Computed values

MgZn2O3 (No. 186) by PBE -> lattice constant a 3.295 Å, c-axis length 15.73 Å, mass density 4.560 g/cm^3, average distance from each atom to its closest neighbor 1.998 Å, shortest Mg–X distance (X in the first shell) 1.985 Å, longest Mg bond length in the first coordination shell 2.001 Å
TaNbO5 (No. 25), uniaxial [001] strain of -2% by PBE -> mean atomic volume 14.0 Å^3/atom
AlCo (No. 166) by r2SCAN -> net spin moment 0.52 μB/atom
Au2BC2 (I4/mmm) by PBEsol (remark: doubtful: it relaxed to a cell whose proportions differ from the given one's by over 8%) -> formation energy 1.25 eV per atom
PZT 50/50 (Pb2ZrTiO6) (No. 123) by PBE -> lattice constant a 4.101 Å, c-axis length 8.114 Å, mass density 7.903 g/cm^3, average distance from each atom to its closest neighbor 2.163 Å
SnO2 (P63/mmc) by PBEsol (remark: doubtful) -> hole eff. mass (directional harmonic avg.) 3.432 mₑ
Pd2Ni3 (No. 12), ferromagnetic by revPBE -> density of states N(E) averaged over approximately EF ± 0.4 eV 1.482 states/eV per atom, spin polarisation near the Fermi level -67.14 %, maximum local spin moment 0.822 Bohr magnetons
Cu2ScAlO4 (No. 164) by HSE06 -> theoretical Eg (direct) 3.792 eV
Cd3In (No. 71) by PBEsol+D3(BJ) -> density of states N(E) averaged over approximately EF ± 0.2 eV 0.294 states/eV per atom, average Fermi velocity 12.97 10⁵ m/s
Sn4P3 (R-3m) by LDA -> mean atomic volume 22.1 Å^3/atom
MnCoNi2 (Pmmm), -1.6% biaxial strain in the (001) plane by PBEsol (remark: not the ground state) -> mean atomic volume 10.5 Å^3/atom
Ni3Sb2PCl (No. 5), uniaxial [001] strain of -1% by PBEsol -> longest Ni bond length in the first coordination shell 2.298 Å, strain averaged over the two transverse directions 0.356 %
Mg3Bi (No. 221) by LDA -> mean atomic volume 23.1 Å^3/atom
AgMgAsS3 (No. 9) by MACE-MPA-0 (machine-learned potential) -> mean atomic volume 23.1 Å^3/atom
MgZn5O6 (No. 156), (0001) biaxial strain, ε = +1% by HSE06@PBE -> theoretical Eg (direct) 2.806 eV
α-germanium telluride, (0001) biaxial strain, ε = -1.5% by revPBE -> lowest zone-center optical phonon frequency (negative if imaginary) 124.8 1/cm